DFT results

| formula | system | theory | remark | result |
|---|---|---|---|---|
| 5-atom tungsten cluster on the (111) surface of copper | lowest-lying isomer found, unreacted with the support | PBEsol | the same calculation in r2SCAN+rVV10 missed its lab check | binding energy per atom relative to isolated adatoms (positive = bound) 2.99 eV; excess energy per atom relative to the bulk metal 2.58 eV; cohesive energy per atom of the adsorbed cluster, including its bonding to the surface, vs. free atoms (positive = bound) 6.57 eV; fragmentation energy, N → 3 + 2 atoms, both fragments adsorbed 3.09 eV |
| 3-atom W cluster on bare Ti-terminated TiN(111) | lowest-lying isomer found, unreacted with the support | PBEsol | the same calculation in r2SCAN+rVV10 missed its lab check; includes a change of the slab's own moment; the program warned about an electronic state; the slab's magnetism may be an artefact | binding energy per atom relative to isolated adatoms (positive = bound) 1.10 eV; energy required to detach a single atom from the cluster onto the bare surface as an isolated adatom 1.56 eV |
| 4-atom palladium cluster on the (110) surface of molybdenum | lowest-lying isomer found, unreacted with the support | r2SCAN+rVV10 | this method missed its lab check | binding energy per atom relative to isolated adatoms (positive = bound) 0.12 eV; energy required to detach a single atom from the cluster onto the bare surface as an isolated adatom 0.19 eV; cohesive energy per atom of the adsorbed cluster, including its bonding to the surface, vs. free atoms (positive = bound) 4.93 eV; fragmentation energy, N → 2 + 2 atoms, both fragments adsorbed 0.27 eV |
| 2-atom Al cluster on clean Si(100), p(2×2) asymmetric-dimer reconstruction | lowest-lying isomer found, unreacted with the support | HSE06+D3(BJ)//r2SCAN+rVV10 | the same calculation in r2SCAN+rVV10 missed its lab check; the program warned about an electronic state | binding energy per atom relative to isolated adatoms (positive = bound) 0.67 eV; energy required to detach a single atom from the cluster onto the bare surface as an isolated adatom 1.34 eV; cohesive energy per atom of the adsorbed cluster, including its bonding to the surface, vs. free atoms (positive = bound) 3.81 eV |
| cluster of 3 Ru atoms on the clean β-Mo₂N(001) surface | lowest-lying isomer found, unreacted with the support | PBEsol | the same calculation in r2SCAN+rVV10 missed its lab check; rests on an intact structure that is metastable against reacting with the surface | binding energy per atom relative to isolated adatoms (positive = bound) 0.24 eV; energy required to detach a single atom from the cluster onto the bare surface as an isolated adatom 0.71 eV; excess energy per atom relative to the bulk metal 1.46 eV; cohesive energy per atom of the adsorbed cluster, including its bonding to the surface, vs. free atoms (positive = bound) 6.31 eV |
| 2-atom indium cluster supported on hydroxylated α-Al₂O₃(0001) bearing 15.3 bridging OH per square nanometre | lowest-lying isomer found, unreacted with the support | HSE06+D3(BJ)//r2SCAN+rVV10 | the same calculation in r2SCAN+rVV10 missed its lab check | binding energy per atom relative to isolated adatoms (positive = bound) 0.27 eV; energy required to detach a single atom from the cluster onto the bare surface as an isolated adatom 0.54 eV; cohesive energy per atom of the adsorbed cluster, including its bonding to the surface, vs. free atoms (positive = bound) 1.37 eV |
| 6-atom rhodium cluster on the (0001) surface of titanium | lowest-lying isomer found, unreacted with the support | PBEsol | the same calculation in r2SCAN+rVV10 missed its lab check; includes a change of the slab's own moment; a larger cell may hold a lower, longer shape; the program warned about an electronic state; the slab's magnetism may be an artefact | binding energy per atom relative to isolated adatoms (positive = bound) -0.05 eV; energy required to detach a single atom from the cluster onto the bare surface as an isolated adatom -0.02 eV |
| 5-atom In cluster on α-SiO₂(101) (cristobalite) with a surface F density of 4.9 nm⁻² | lowest-lying isomer found, unreacted with the support | r2SCAN+rVV10 | this method missed its lab check | binding energy per atom relative to isolated adatoms (positive = bound) 1.22 eV; energy required to detach a single atom from the cluster onto the bare surface as an isolated adatom 1.68 eV; cohesive energy per atom of the adsorbed cluster, including its bonding to the surface, vs. free atoms (positive = bound) 1.51 eV |